Task: estimate the PBEsol ΔSCF on r2SCAN+rVV10 geometries result for a surface C atom (bonded to 3 H, and to C of the adsorbate; 1.6 Å below the adsorbate-free surface's top heavy atom) beside reacted MeCHO (turned into C3H7O (with CH3 from the slab, on Si)) on amorphous SiO2 with 4.1 Si-CH3 groups/nm² (surface coverage 0.69 nm⁻²) (remark: its lab check passed, but had no case like this; one small patch, and a learned potential made the glass; other products may be lower).
Answer: BE(C 1s) relative to E_vac of the surface prior to adsorption (single-line experimental calibration) 289.28 eV

Q: What does LAK on r2SCAN geometries give for a Ga atom (bonded to 4 O; 3.34 Å from the defect) at an O vacancy (charge +2; the missing O was bonded to 1 In, 1 Ga and 2 Zn; nearest metals In at 2.4 Å, Zn at 2.4 Å, Ga at 2.6 Å, Zn at 3.0 Å and Zn at 3.2 Å) in amorphous phase of InGaZnO4 (270 K/ps quench) (remark: such values missed their lab check; a learned potential made the glass)?
A: The NQCC C_Q for Ga-71 is 26.9 MHz.

Task: estimate the optB88-vdW//rev-vdW-DF2 result for Al(hfac) adsorbed on Rh(111) (hfac: hexafluoroacetylacetonate) (remark: the same calculation in rev-vdW-DF2 missed its lab check).
Answer: formation energy relative to Al(s), H2O(g), CH4(g), HF(g) and H2(g) 5.54 eV

Q: What does r2SCAN+rVV10//rev-vdW-DF2 give for the splitting of surface-bound SiH2 into surface-bound SiH and H on the Co/Si-terminated (100) face of CoSi already carrying 12.8 adsorbed silicon atoms per square nanometer (slab cell with a surface area of 1.17 nm²) (remark: the same calculation in rev-vdW-DF2 missed its lab check on clean surfaces' barriers; the surface itself rearranges; the layer rearranges into a higher form than its reference, and a lower one may exist; the slab's lower magnetic state isn't used)?
A: The activation energy of the reverse reaction from the separately adsorbed products is 0.66 eV.

Q: What does HSE06-D3//r2SCAN+rVV10 give for Zr(NEtMe)4 adsorbed on bare bixbyite In2O3(111) (undissociated, 0.56 molecules/nm²) (remark: not checked against measurements)?
A: The adsorption energy (negative if bound) is -3.36 eV.

Q: What does r2SCAN give for W-for-Ru substitution at the Σ5 (310)[001] symmetric tilt grain boundary in RuAl of CsCl type (ground-state solute position, one solute per 0.84 nm² of boundary)?
A: The minimum W-Ru distance from the solute is 2.48 Å, the minimum W-Al distance from the solute is 2.56 Å, the Bader charge of solute W is 0.12 e, the m_Hirshfeld of the W solute is 0.00 μ_B and the atomic volume of the W solute (Voronoi) is 15.3 Å^3.

Task: estimate the r2SCAN+rVV10 result for a sliding vdW homobilayer of InSe (0° twist, initial stacking AbbA BccB, final stacking AbbA CaaC) (εxx = εyy = -2%, atomic planes listed from the bottom, A/B/C for anions and a/b/c for cations) (remark: this method missed its lab check).
Answer: FK-model width of a shear domain boundary 3.85 nm

Task: estimate the transition-state theory on rev-vdW-DF2//r2SCAN+rVV10 result for the reaction MoCp2H2 → C10H11Mo* + H* (by C-H scission; MoCp2H2 = bis(cyclopentadienyl)dihydridomolybdenum) at a full inhibitor layer of butanethiol (bound by BuSH → C4H9S* + ½ H2; 5.9 per nm²), less one molecule per cell, on clean (110) facet of Mo (lateral cell area 1.54 nm², under 10 Pa of gas) (remark: not checked against measurements; from a constrained structure, not a true saddle; the inhibitors move aside, over an unknown barrier; the top may be a constrained point on the way into the layer; with estimated vibrations).
Answer: Arrhenius activation energy Ea with the adsorbed state as initial state, T = 250 °C 1.32 eV, base-10 logarithm of the unimolecular rate constant from the adsorbed state in s⁻¹ at 250 °C -0.7, log10 of the reverse rate constant in s⁻¹ at 250 °C 7.8 and log10 of the reaction probability at 250 °C -14.2

Q: What does r2SCAN give for antipolar orthorhombic Hf0.5Zr0.5O2 (Pbca) with 6.25 cat.% Ga, 6.25 cat.% Sc and charge-compensating oxygen vacancies (3.12% of O sites) (σ = 0, single SQS configuration, Hf14Zr14Ga2Sc2O62) (remark: not checked against measurements)?
A: The minimum pseudocubic lattice parameter is 5.028 Å, the bpc (apc ≤ bpc ≤ cpc) is 5.069 Å and the longest cell edge in the pseudocubic setting is 5.217 Å.

Q: What does RPBE//rev-vdW-DF2 give for oxygen adatom layer on the RhAl(110) surface exposing both aluminum and rhodium (slab cell with a surface area of 1.01 nm²) (remark: not checked against measurements)?
A: The mean reaction energy per adsorbate for forming the adlayer from O2(g), at 1.0 nm⁻² is -2.49 eV, the mean reaction energy per adsorbate for forming the adlayer from O2(g), at 4.0 nm⁻² is -2.65 eV, the mean reaction energy per adsorbate for forming the adlayer from O2(g), at 5.9 nm⁻² is -2.59 eV and the mean reaction energy per adsorbate for forming the adlayer from O2(g), at 7.9 nm⁻² is -2.55 eV.

Task: estimate the HSE06-D3(BJ)//r2SCAN+rVV10 with a ωB97M-V cluster correction result for the etch step (*Si)2(*SiF)SiF + H2O(g) → (*Si)2(*SiF)Si(OH) + HF(g) (H2O replacing F) on Si(100)(2×1) with two F atoms per dimer (one on each Si) (A_cell = 1.18 nm²) (remark: not checked against measurements).
Answer: initial-state adsorption energy Ead (negative for binding) -0.55 eV, ΔE (separated reactants → separated products) 0.28 eV, adsorbed product complex energy with respect to the isolated reactants -0.19 eV and desorption energy E_des of the volatile product 0.47 eV

Task: estimate the r2SCAN result for Zn at the coincidence interface of Ru(0001) with Ti-terminated TiN(111) (one solute atom per 1.01 nm², matched at 16:13 surface cells, rotated by 13.9°, TiN strained by 0.3% and 0.3%) (remark: not checked against measurements; an idealized interface, with no sites tried inside the TiN; the conductor would break within itself first).
Answer: E_seg^FS, solute from a bulk substitutional site in Ru to the TiN fracture surface (negative = binding) -0.74 eV

Task: estimate the r2SCAN result for an In atom (with a share of the trapped electrons; neighbours O at 2.09, 2.11 and 2.18 Å; nearest metal In at 3.06 Å; 2.81 Å from the defect) at interstitial H (charge -1; as a hydroxyl; nearest metals Zn at 2.5 Å, Zn at 2.6 Å, In at 2.6 Å, In at 2.6 Å and In at 2.8 Å) in a-InZnO (In:Zn = 2:1) (remark: a learned potential made the glass; it may ionize in a larger cell; metals trap two of the electrons, and in HSE06 such forms are almost never as stable as charge +1; includes a lasting rearrangement of the glass).
Answer: sphere-projected s population difference for the same atom (defective minus defect-free) 0.10

Q: What does PBEsol give for Cu diffusing interstitially in ZrSiO4 (I41/amd, No. 141) (path: the lowest for long-range travel along one line, charge +1) (remark: not checked against measurements)?
A: The Em is 0.04 eV, the migration volume ΔVm = ∂Em/∂P is 0.4 Å^3, the strain derivative of the migration barrier for biaxial strain in the (001) plane (tensile positive) is -12 meV/%, the lower limit over orientations of the slope of hopping barrier versus tensile strain, uniaxial loading along [100] is -8 meV/% and the (∂Em/∂ε)_max over orientations, uniaxial stress along [100], tension positive is -3 meV/%.

Q: What does r2SCAN+rVV10 give for HfCl4 adsorbed on a full inhibitor layer of iodoethane (bound by EtI → C2H4* + I* + ½ H2; 2.5 per nm²), less one molecule per cell, on clean (0001) facet of Ru (in-plane cell area 1.57 nm²)?
A: The shortest distance from the molecule's Cl to the surface's Ru is 2.49 Å, the shortest distance from the molecule's Hf to the surface's Ru is 2.49 Å, the Hf height of the precursor above the pristine layer's top heavy atom is 0.1 Å and the net molecular charge in the adsorbed state (Bader partitioning) is -0.49 e.

Task: estimate the RPBE//rev-vdW-DF2 result for dissociation of adsorbed CH3NH2 into CH2NH2* and H* on Si-terminated CoSi2(111).
Answer: activation energy from the adsorbed reactant 1.62 eV and ETS relative to the gas-phase reactant 1.04 eV

Q: What does scalar-relativistic CCSD(T) give for the Ne + V system (two neutral atoms in free space) (lowest state found, head-on (180° c.m. scattering), c.m. energies) (remark: not checked against measurements)?
A: The distance of closest approach at 1 eV is 1.885 Å, the distance of closest approach at 3 eV is 1.608 Å, the distance of closest approach at 10 eV is 1.347 Å, the distance of closest approach at 30 eV is 1.105 Å, the distance of closest approach at 100 eV is 0.810 Å and the distance of closest approach at 300 eV is 0.587 Å.

Task: estimate the HSE06 + Boltzmann transport with a constant relaxation time result for AlB2-type TiB2 (P6/mmm, No. 191) (crystal structure from r2SCAN) (remark: the same calculation in r2SCAN missed its lab check on Hall coefficients for a constant mean free path).
Answer: low-field Hall coefficient R0 for H ∥ a at T = 295 K -27.0 ×10⁻¹⁰ m³/C, RH (ordinary, B → 0, B ∥ c, T = 295 K, negative if electron-like) -17.8 ×10⁻¹⁰ m³/C and directional mean of the ordinary Hall coefficient for ωcτ ≪ 1 at 295 K (RH < 0 for electrons) -23.9 ×10⁻¹⁰ m³/C

Q: What does PBE0-D3(BJ)//ωB97X-D3(BJ) give for the gas-phase dissociative ionization e⁻ + AsH(OMe) → AsH⁺ + OCH3 + 2 e⁻ (remark: not checked against measurements)?
A: The 0 K thermochemical threshold energy is 12.30 eV.

Task: estimate the r2SCAN+rVV10 result for Ti-doped polar orthorhombic HfO2 (Pca2₁) with Ti on 6.25% of cation sites ((001) layer under equibiaxial strain of -3%, one Hf30Ti2O64 special quasi-random cell, domain-wall-free switching with interchange of spacer and polar sublayers).
Answer: average volume per cation in the transition-state structure 31.47 Å^3 and theoretical E_gap (at the transition state) 3.45 eV

Q: What does r2SCAN molecular dynamics give for one impact of a neutral 15 eV Ar atom on bare Cu(111) (incident along the normal, on a line that passes 0.71 Å from Cu at the top and 1.90 Å from Cu at the top, slab at 0 K, depths below the host's highest atom, negative above it) (remark: one trajectory, not a mean)?
A: The slab kinetic energy at 174.8 fs is 3.76 eV.

Task: estimate the HSE06 result for one extra H2O molecule (intact or dissociated into two OH groups) in amorphous In-Ga-Zn-O (In:Ga:Zn = 10:1:1) (at a site beside a void where it rests at charge 0 as two hydroxyls, with O bonded to In at 2.18 Å, In at 2.29 Å, In at 2.45 Å, and O bonded to Zn at 2.07 Å, In at 2.29 Å, In at 2.44 Å, Fermi level at the conduction band minimum, against water vapour) (remark: a learned potential made the glass; not checked against measurements, and a related check on crystals missed; without dispersion; one site in one model; includes a lasting rearrangement of the glass).
Answer: E^f (q = 0) -1.21 eV

Q: What does transition-state theory on rev-vdW-DF2//r2SCAN+rVV10 give for the reaction MoOF4 → MoOF3* + F* at a full inhibitor layer of aniline (bound by aniline → C6H6N* + ½ H2; 4.5 per nm²), less one molecule per cell, on clean TiN (100) facet (lateral cell area 1.78 nm², under 10 Pa of gas) (remark: not checked against measurements; from a constrained structure, not a true saddle; with estimated vibrations)?
A: The lg(r_net / s⁻¹) per site, competing pathways excluded, T = 250 °C is 4.2, the lg(r_net / s⁻¹) per site, competing pathways excluded, T = 400 °C is 4.2 and the lg(r_net / s⁻¹) per site, competing pathways excluded, T = 550 °C is 4.1.

Q: What does LAK on r2SCAN geometries give for a Ga atom (bonded to 5 O; 2.34 Å from the defect) at an O vacancy holding two H (charge +2; as one H on metal and a hydroxyl; the missing O was bonded to 1 In and 3 Zn; nearest metals In at 2.0 Å, Zn at 2.1 Å, Zn at 2.3 Å, Zn at 2.8 Å and Zn at 3.1 Å) in amorphous In-Ga-Zn-O (In:Ga:Zn = 3:1:1) (remark: such values missed their lab check; a learned potential made the glass)?
A: The NQCC C_Q for Ga-71 is 13.4 MHz.

Q: What does rev-vdW-DF2//r2SCAN+rVV10 give for TiCl4 adsorbed on hydroxylated bixbyite Y2O3(111) with 3.1 × 10¹⁴ bridging OH per cm² (undissociated, 0.52 molecules/nm²) (remark: not checked against measurements; at best metastable, as a reacted form is lower in r2SCAN+rVV10)?
A: The adsorption energy (negative if bound) is -2.87 eV.

Task: estimate the rev-vdW-DF2 result for CH3CH on Ir(111) (remark: this method missed its lab check).
Answer: formation energy (reference species: CH4(g), H2(g)) 1.12 eV

Q: What does HSE06 give for the N-for-O substitution in amorphous In-Ga oxide with 1 In to every 1 Ga (first shell of the O site before the defect is introduced: Ga at 1.83 Å, In at 2.09 and 2.10 Å) (remark: a learned potential made the glass; not checked against measurements, and a related check on crystals missed; a single hole may be bound too weakly; one site in one model)?
A: The (-/0) acceptor level below the conduction band is 0.40 eV and the (-/0) acceptor level above the valence band is 2.10 eV.

Task: estimate the transition-state theory on r2SCAN+rVV10 result for an isolated Cu atom on 2×1-reconstructed Ge(100) with each dimer atom capped by one H (remark: this method missed its lab check on barriers; the adatom is metastable, as it's lower once it enters or rearranges the surface; the prefactor is assumed, and may be tenfold off; only a scale, as the barrier is under 3 kT).
Answer: surface-diffusion hop rate per path, lowest-barrier direction, 250 °C 9e+10 s⁻¹ and surface-diffusion hop rate per path, lowest-barrier direction, 400 °C 1.8e+11 s⁻¹

Q: What does HSE06 give for tetragonal (P42/nmc) HfO2 with Pb on 6.25% of the cation sites and compensating vacancies on 3.12% of the O sites (stress-free, one quasi-random Hf30Pb2O62 cell) (remark: not checked against measurements; the tetragonal cell is distorted, and is tetragonal only on average)?
A: The theoretical E_gap (counting any defect levels) is 4.75 eV.

Task: estimate the r2SCAN+rVV10 result for tungsten (110) surface, bare before adsorption, with 14.2 × 10¹⁴ Cl atoms/cm² adsorbed (0.85 nm² slab cell) (remark: a rebuilt layer, which a real surface needn't reach; from a provisional projection).
Answer: initial-state average ICOHP of the back bonds to W left unbroken, for surface W that gains 1 added Cl neighbors -2.60 eV and avg. ICOHP (W–W back bonds, intact), after modification, surface W bound to 1 added Cl -2.55 eV

Q: What does ωB97M-V/SMD//B3LYP-D4 with no outer waters give for the neutral complex [SbCl2(OH)(H2O)] in water (sawhorse geometry, spin singlet)?
A: The lowest Sb–Cl bond order (Wiberg) is 0.66, the largest WBI among the Sb–Cl bonds is 0.74, the Sb–hydroxido Wiberg BO is 0.74 and the Wiberg bond order between Sb and coordinated water is 0.18.

Task: estimate the LAK on r2SCAN geometries result for an O atom (neighbours Ga at 1.84 Å (which has 4 O), Ga at 1.84 Å (4 O), Zn at 2.03 Å (4 O); 2.49 Å from the defect) at interstitial H (charge 0; as H on metal; nearest metals Zn at 1.7 Å, Zn at 1.8 Å, Ga at 3.2 Å, Ga at 3.3 Å and Ga at 3.3 Å) in a-GaZnO (Ga:Zn = 1:1) (remark: a learned potential made the glass; the structure isn't a minimum in HSE06; this form is never the stable one in HSE06).
Answer: site-projected s spin magnetisation (PAW sphere) 0.004 electrons and p-orbital spin population in the atom's PAW sphere 0.062 electrons